SrRuIrS6 in P312, No. 149 was studied in hybrid DFT (HSE06), where its incompressibility equals 104 GPa.

Y2SnSe4 in C2/m, No. 12 was studied in HISS+SOC, where its calculated minimum direct energy gap equals 2.047 eV.

Within DFT (r2SCAN), Ti3ZnC in P63/mmc, No. 194 is found to have a phonon resistivity ρ_ph perpendicular to c at T = 300 K of 124.7 micro-ohm cm, a ρ_c (phonon-limited, 300 K) of 44.83 micro-ohm cm, an EPC constant λ of 0.491 and a conduction-electron mean free path at 300 K of 3.927 nm.

Within DFT (PBEsol), YAgSSe in R-3m, No. 166 is found to have a m_e* of 0.30 m0.

Within hybrid DFT (HSE06), Au2CaSiTe4 in I-42m, No. 121 is found to have a calculated electronic band gap of 1.09 eV.

TiTaAl2 in Cmmm, No. 65 was studied in PET-OMAD-S (machine-learned potential), where its incompressibility equals 131 GPa.

Within HSEsol, Zr4GeC2S in P-6m2, No. 187 is found to have an electronic density of states near the Fermi level (within about 0.2 eV) of 0.294 states/eV per atom.

CuBr3 in C2/m, No. 12 was studied in PBEsol+DMFT, where its largest long-lived d-shell local moment in the paramagnetic state equals 0.025 μ_B, its maximum instantaneous local moment of a d shell equals 0.355 μ_B and its quasiparticle mass enhancement 1/Z equals 1.002.

K2MgSnSe4 in I-4 was studied in DFT (PBEsol), where its m_e* equals 0.29 m0.

Within DFT (PBEsol), Pt2CoAl in P4/mmm is found to have a V/N of 13.5 Å³/atom.

Within PET-MAD-S 1.6+D3(BJ) (machine-learned potential), GeSiCSn in Cc, No. 9 (at 5 GPa) is found to have a V/N of 16.9 Å³/atom.

Within DFT (PBEsol), hexagonal WC in P-6m2 (+3% biaxial strain in the (11-20) plane, other dimensions held) is found to have a lowest zone-center optical phonon frequency (negative if imaginary) of 492.9 cm-1.

Within r2SCAN+D3(BJ)-ATM, CsAlSe2 in C2/c, No. 15 is found to have a directionally averaged hole effective mass (harmonic mean) of 1.517 m0.

HfMoS3Te in P3m1, No. 156 (at 2 GPa) was studied in N12-SX, where its calculated electronic band gap equals 0.00 eV.

Within OFR2, cobalt arsenide sulfide in Pmn21, No. 31 (+2.4% [010]/[001] shear strain) is found to have an electronic density of states near the Fermi level (within about 0.2 eV) of 0.056 states/eV per atom, an energy relative to the unstrained structure of 3.452 meV atom⁻¹ and a shear stress τ of 3.178 GPa.

Within rVV10, ZrTeHI in R3m is found to have an incompressibility of 38 GPa.